First-principles data

## Pmmn Cu3Al(100) with one adsorbed N atom per cell, 92 Å² surface cell, with the a axis shorter than b
DFT (r2SCAN) results
mean Al-N bond length between added atoms and the substrate: 1.81 Å
mean Cu-N bond length between added atoms and the substrate: 1.85 Å

## CsCl-type NiAl(110) with a thin melt-quenched TaN cap, surface cell of 93 Å², layer of 43 atoms/nm², ensemble average over 2 samples
DFT (r2SCAN) results
remark: a learned potential made the layer
mean Al-N bond length between added atoms and the substrate: 2.04 Å
mean Al-Ta bond length between added atoms and the substrate: 2.96 Å
mean Ni-N bond length between added atoms and the substrate: 2.04 Å
mean Ni-Ta bond length between added atoms and the substrate: 2.84 Å

## annealed N adlayer on CsCl-type RhAl(110), randomly deposited, areal density 6.0 atoms/nm², 2-sample average, 100 Å² lateral cell
DFT (r2SCAN) results
remark: some of the deposited atoms didn't stay
mean Al-N bond length between added atoms and the substrate: 1.83 Å
mean Rh-N bond length between added atoms and the substrate: 2.13 Å